CeRuSn [C2/m, #12] | r²SCAN | worst-axis resistivity scaling figure of merit ρ0 × λ: 65.6 ×10⁻¹⁶ Ω m²
Ca3Mg2Al7 [R-3m] | r²SCAN | worst-axis resistivity scaling figure of merit ρ0 × λ: 21.6 ×10⁻¹⁶ Ω m²
La4GaSe2S [P2/m, #10] | r2SCAN+rVV10 | worst-axis resistivity scaling figure of merit ρ0 × λ: 30.1 ×10⁻¹⁶ Ω m²
Cr3Fe [Cmmm, #65] | r²SCAN | worst-axis resistivity scaling figure of merit ρ0 × λ: 44.1 ×10⁻¹⁶ Ω m²
Sr2Pt4Ga3Sb [P-4m2, #115] | r²SCAN | worst-axis resistivity scaling figure of merit ρ0 × λ: 49.8 ×10⁻¹⁶ Ω m²
Pd2Au3Bi2 [P-1, #2] | r²SCAN | worst-axis resistivity scaling figure of merit ρ0 × λ: 19.7 ×10⁻¹⁶ Ω m²
Cs3Ag2BaBr9 [P-3m1] | r2SCAN+rVV10 | worst-axis resistivity scaling figure of merit ρ0 × λ: 147 ×10⁻¹⁶ Ω m²
HfZr2Mn8Al [P3m1] | r²SCAN | worst-axis resistivity scaling figure of merit ρ0 × λ: 64.1 ×10⁻¹⁶ Ω m²
EuFeOSe [P4/nmm] | r²SCAN | worst-axis resistivity scaling figure of merit ρ0 × λ: 117 ×10⁻¹⁶ Ω m² | degree of transport spin polarisation: 100 %
In6SbO12 [R-3] | r²SCAN | worst-axis resistivity scaling figure of merit ρ0 × λ: 129 ×10⁻¹⁶ Ω m² | degree of transport spin polarisation: -100 %
Au7Sb [C2/m, #12] | r²SCAN | worst-axis resistivity scaling figure of merit ρ0 × λ: 14.7 ×10⁻¹⁶ Ω m²
V12Ge3Sb [Pmmm] | r²SCAN | worst-axis resistivity scaling figure of merit ρ0 × λ: 14.2 ×10⁻¹⁶ Ω m² | degree of transport spin polarisation: 0.0 %
Ti2Rh2Zn3 [C2/m, #12] | r²SCAN | worst-axis resistivity scaling figure of merit ρ0 × λ: 23.7 ×10⁻¹⁶ Ω m²
YbPtP [P-6m2, #187] | r²SCAN | worst-axis resistivity scaling figure of merit ρ0 × λ: 34.8 ×10⁻¹⁶ Ω m²
Zr3Bi [P4/mmm, #123] | r²SCAN | worst-axis resistivity scaling figure of merit ρ0 × λ: 13.7 ×10⁻¹⁶ Ω m²
Fe3Ni2Pd [Cmmm, #65] | r²SCAN | worst-axis resistivity scaling figure of merit ρ0 × λ: 9.00 ×10⁻¹⁶ Ω m² | degree of transport spin polarisation: 49 %
YZrGa [P4/nmm, #129] | r²SCAN | worst-axis resistivity scaling figure of merit ρ0 × λ: 29.5 ×10⁻¹⁶ Ω m² | degree of transport spin polarisation: 26 %
Sc2MgRh5B2 [P4/mbm, #127] | r²SCAN | worst-axis resistivity scaling figure of merit ρ0 × λ: 22.8 ×10⁻¹⁶ Ω m²
TaNi2Te2 [Pnma, #62] | r2SCAN+rVV10 | worst-axis resistivity scaling figure of merit ρ0 × λ: 406 ×10⁻¹⁶ Ω m²
Sr2CaSi2 [Immm, #71] | r²SCAN | worst-axis resistivity scaling figure of merit ρ0 × λ: 254 ×10⁻¹⁶ Ω m²
LiLa2Rh4As3 [P-4m2] | r²SCAN | worst-axis resistivity scaling figure of merit ρ0 × λ: 54.6 ×10⁻¹⁶ Ω m²
Sc2Pd2Si3 [Cmcm, #63] | r²SCAN | worst-axis resistivity scaling figure of merit ρ0 × λ: 40.1 ×10⁻¹⁶ Ω m²
Ag5Au5Al2 [C2/m, #12] | r²SCAN | worst-axis resistivity scaling figure of merit ρ0 × λ: 13.4 ×10⁻¹⁶ Ω m²
Fe3Se8 [R-3, #148] | r²SCAN | worst-axis resistivity scaling figure of merit ρ0 × λ: 44.5 ×10⁻¹⁶ Ω m² | degree of transport spin polarisation: 28 %